First-principles data

[RPBE] O diffusion along the Σ9 (221)[1-10] symmetric tilt grain boundary in bcc Mo (remark: the same calculation in r2SCAN missed its lab check): activation energy including any defect formation (along [1-10]) = 1.32 eV, activation energy including any defect formation (along [11-4]) = 1.75 eV
[HSE06 on r2SCAN geometries] amorphous In-Ga-Zn oxide (In:Ga:Zn = 5:1:6), O atom (bonded to 1 In, 1 Ga and 2 Zn; 2.68 Å from the defect) at an O vacancy holding one H (charge -1; as H on metal; the missing O was bonded to 2 In and 2 Zn; nearest metals Zn at 1.8 Å, In at 1.9 Å, In at 1.9 Å, Zn at 2.5 Å and Zn at 3.1 Å) (remark: such values missed their lab check; a learned potential made the glass; the structure isn't a minimum in HSE06; metals trap two of the electrons, and in HSE06 such forms are almost never as stable as charge +1): quadrupole coupling C_Q of ¹⁷O = 2.31 MHz